DFT results

Formula & Space group & Functional & G-modulus [GPa] & Modulus of elasticity in tension [GPa] \\
\hline
Ba3O4Zn & No. 35 & r²SCAN & 29 & 77 \\
AsLiO3 & No. 52 & r²SCAN+rVV10 & 104 & 254 \\
Ru2SbTaTeZr & No. 115 & r²SCAN & 71 & 187 \\
S3Y2 & No. 166 & r²SCAN+D4 & 16 & 41 \\
rock-salt CSc & No. 225 & r²SCAN & 77 & 198 \\
Al2Ge2Ru3 & No. 139 & r²SCAN & 108 & 275 \\
Sr3MgCdSb2Te2 & R3m & r²SCAN+rVV10 & 25 & 62 \\
ScNi & Pnma & r²SCAN & 29 & 80 \\
AsHfRbSe & No. 160 & r²SCAN & 31 & 77 \\
AlBeHO3 & No. 160 & r²SCAN+rVV10 & 90 & 233 \\
Sr3PbSe4 & Pm-3m & r²SCAN+rVV10 & 29 & 73 \\
AlB6Fe7 & No. 51 & r²SCAN & 157 & 384 \\
LaO3Tl & No. 62 & GGA-PBEsol & 35 & 95 \\
Mn2FeSn3 & Cmmm & r²SCAN & 49 & 121 \\
Ca2Hf7O16 & No. 148 & r²SCAN & 99 & 254 \\
Hf2Zr6B5AsN4 & P63/mmc & r²SCAN & 155 & 377 \\
Ba2Ca6Rh & No. 225 & r²SCAN+rVV10 & 8 & 20 \\
Ba19Se21 & No. 2 & r²SCAN+rVV10 & 20 & 51 \\
HfS5Y2 & No. 55 & r²SCAN & 46 & 117 \\
C4Hf3N2TiZr2 & No. 51 & GGA-PBEsol & 187 & 451 \\
AcBi12O36Sc11 & No. 1 & r²SCAN & 57 & 142 \\
As6Ba2O24Zn7 & No. 147 & r²SCAN & 10 & 28 \\
Mg3N4Y2 & No. 194 & r²SCAN & 103 & 247 \\
Cu5TeS3 & R3m & r²SCAN & 25 & 68 \\
O6TlV3 & No. 11 & r²SCAN & 20 & 52 \\
Bi5Er8Pb3Te24 & No. 8 & r²SCAN+rVV10 & 13 & 33 \\
In2SSe2 & No. 160 & r²SCAN+rVV10 & 16 & 41 \\
Pt3Ag3Ga & P-6m2 & r²SCAN & 42 & 116 \\
Hf3Ni6Si8 & No. 123 & r²SCAN & 97 & 247 \\
Ba2N4Nb7O6 & No. 139 & r²SCAN & 76 & 201 \\
Bi4Pb3Pt3 & No. 83 & r²SCAN & 16 & 44 \\
Ga2N4Sb3Ti8 & No. 146 & GGA-PBEsol & 32 & 82 \\